Calculated properties

isolated neutral Mn–Re atom pair, lowest potential curve found, separated-atom asymptote set to zero by scalar-relativistic CCSD(T) (remark: not checked against measurements) -> pair potential V(r) at r = 0.3 Å 10311.2 eV, pair potential V(r) at r = 0.35 Å 6849.7 eV
gaseous SeO2(OH), name: hydroxodioxoselenium by binary-encounter-Bethe (BEB) theory on Hartree-Fock orbitals with an ωB97M-V threshold (remark: not checked against measurements; its ionization threshold is unsure) -> Maxwellian electron-impact ionization rate coefficient at T<sub>e</sub> = 2 eV 4.8e-17 m³/s, Maxwellian electron-impact ionization rate coefficient at T<sub>e</sub> = 3 eV 5.7e-16 m³/s, Maxwellian electron-impact ionization rate coefficient at T<sub>e</sub> = 5 eV 5.1e-15 m³/s, Maxwellian electron-impact ionization rate coefficient at T<sub>e</sub> = 10 eV 3.4e-14 m³/s
amorphous oxide with a metal composition of In:Ga:Zn = 5:1:3, O atom (bonded to 2 In and 2 Zn; 2.55 Å from the defect) at interstitial H (charge -1; as H on metal; nearest metals In at 1.8 Å, Zn at 1.9 Å, In at 2.7 Å, Zn at 2.8 Å and Zn at 3.6 Å) by HSE06 on r2SCAN geometries (remark: such values missed their lab check; a learned potential made the glass; usually not the lowest form at this charge) -> ¹⁷O quadrupolar coupling constant C_Q 1.22 MHz
Nb on W's site beside N on S's site in free-standing monolayer 2H-WS2 by HSE06 (remark: not checked against measurements) -> formation energy when neutral (from bcc Nb, N2 gas, bcc W and α-S) 1.15 eV
perovskite CaTiO3 with 2 interstitial H and 1 Ca vacancy in 8 formula units, lowest arrangement found, stress-free, space group P1, pseudocubic axes a ≤ b ≤ c by PBEsol (remark: the same calculation in PBEsol on the r2SCAN+rVV10 structure missed its lab check) -> ion-clamped dielectric constant in the a direction 5.85, ε<sub>∞</sub> along b 6.00, cc component of the high-frequency dielectric tensor ε<sub>∞</sub> 5.65
a 6-atom Ag cluster on monolayer h-BN, lowest form found, unreacted with the surface by r2SCAN+rVV10 (remark: this method missed its lab check; the program warned about an electronic state) -> energy to remove one atom from the cluster as an isolated adatom 2.34 eV
wurtzite AlN (space group P6<sub>3</sub>mc), substitutional Si impurity at the Al site, under the most favourable growth conditions for the dopant, Δμ_Si = 0 eV and Δμ_Al = -1.02 eV relative to the elemental phases by r2SCAN with HSE06 band edges (remark: not checked against measurements) -> defect formation energy ΔH<sub>D</sub>,q (q = +1, E<sub>F</sub> = E<sub>V</sub>) -3.12 eV, defect formation energy ΔH<sub>D</sub>,q (q = -1, E<sub>F</sub> = E<sub>V</sub>) 8.28 eV, defect formation energy E^f for a mid-gap Fermi level -0.32 eV
intermediate formed during F⁻-induced Ta–O scission of the Ta<sub>2</sub>O<sub>5</sub> model cluster TaO(OH)<sub>2</sub>-OTaO(OH)<sub>2</sub> in water, 3 further explicit waters, etchant at 1 mol/L, a path on which the metal first binds the new group; at this point: with the bond whole and a new group other than water on the metal by B3LYP-D4/C-PCM -> d(Ta–O) for the bond to the leaving group 1.909 angstrom, tantalum–fluorine distance in the new bond 1.986 angstrom, angle θ between the newly formed bond and the bond to the leaving group (LG) 163 degrees
decomposition of surface-bound CH<sub>2</sub>OH to surface-bound CHOH and hydrogen adatom on Mo(321) by harmonic transition-state theory on RPBE//rev-vdW-DF2 -> base-10 logarithm of the forward reaction rate constant in s⁻¹ at 200 °C 3.5, base-10 logarithm of the forward reaction rate constant in s⁻¹ at 300 °C 5.1, base-10 logarithm of the forward reaction rate constant in s⁻¹ at 400 °C 6.2, lg(k<sub>rev</sub>/s⁻¹) at 300 °C, site-normalised, unit coverages 5.1
InGaZnO<sub>4</sub> in a low-density amorphous state at 5.53 g/cm³, O atom (neighbours Ga at 1.86 Å (which has 4 O), Zn at 1.98 Å (2 O), Zn at 2.01 Å (5 O), In at 2.30 Å (5 O); 3.09 Å from the defect) at an O vacancy (charge +1; the missing O was bonded to 2 In, 1 Ga and 1 Zn; nearest metals Zn at 1.7 Å, Ga at 1.9 Å, In at 2.3 Å, In at 2.7 Å and Zn at 3.8 Å) by r2SCAN (remark: a learned potential made the glass; this form is never the stable one in HSE06) -> integrated s spin density within the atom's PAW sphere 0.004 electrons, p-orbital spin population in the atom's PAW sphere 0.058 electrons
amorphous oxide with a metal composition of In:Ga:Zn = 1:2:1, O atom (neighbours Ga at 1.84 Å (which has 3 O), Zn at 1.91 Å (4 O), Zn at 1.92 Å (4 O); 3.19 Å from the defect) at an O vacancy (charge +1; the missing O was bonded to 1 In and 2 Ga; nearest metals Ga at 1.7 Å, In at 2.7 Å, Ga at 2.9 Å, Ga at 3.0 Å and Zn at 3.1 Å) by r2SCAN (remark: not checked against measurements; a learned potential made the glass; this form is never the stable one in HSE06) -> ¹⁷O Fermi contact term -45.4 MHz, smallest-magnitude ¹⁷O A-tensor principal component -35.2 MHz, ¹⁷O hyperfine principal value (intermediate in magnitude) -35.3 MHz, largest-magnitude ¹⁷O A-tensor principal component -65.6 MHz
polar orthorhombic HfO<sub>2</sub> (space group Pca2₁), (001) film, biaxial strain ε = -3%, uniform switching, spacer layer becoming polar and polar layer becoming spacer by r2SCAN+rVV10 -> average anion displacement relative to the cations 0.616 angstrom, effective charge of an anion over its travel -2.05 e
rhombohedral MoS<sub>2</sub>, Mg interstitial by r2SCAN+rVV10 -> net atomic charge of Mg from Bader analysis, defect charge state +2 1.70 e, net atomic charge of Mg from Bader analysis, defect charge state +1 1.69 e
B2 AlNi (space group Pm-3m) by HSE06 (remark: not checked against measurements) -> ρ₀λ product (constant mean free path approximation) 7.26 ×10⁻¹⁶ Ω m²
Gd- and Nb-codoped o-ZrO<sub>2</sub> (Pca2₁), Gd at 3.12% and Nb at 3.12% of the cation sublattice, stress-free, one Zr<sub>30</sub>GdNbO<sub>64</sub> SQS, monodomain, 1 = long axis, 3 = polarization direction with fluorite as the nonpolar reference by LDA (remark: not checked against measurements) -> elastic tensor component C<sub>11</sub> 393 GPa, elastic tensor component C<sub>22</sub> 388 GPa, elastic tensor component C<sub>33</sub> 364 GPa, elastic tensor component C<sub>23</sub> 132 GPa, elastic tensor component C<sub>13</sub> 126 GPa, elastic tensor component C<sub>12</sub> 163 GPa
AlCu (space group C2/m), complex of one Cu atom on an Al site and one Al vacancy, unit cell angle β = 125° by PBEsol (remark: the same calculation in r2SCAN missed its lab check on diffusion in compounds; its lowest form is Cu vacancy plus 2 × Cu on Al's site; a lower path may exist) -> E<sub>m</sub> (∥ a) 1.65 eV, diffusion activation energy Q along the a axis, defect formation plus migration, stoichiometric composition at 300 °C 2.91 eV, diffusion barrier along [100] with the lowest metastable state along the pathway as the energy zero 1.39 eV, migration energy along the b axis 1.27 eV, b-axis diffusion activation energy, E<sub>f</sub> + E<sub>m</sub>, stoichiometric crystal at 300 °C 2.53 eV, energy of the saddle point for b-axis diffusion above the unreconstructed defect configuration 1.00 eV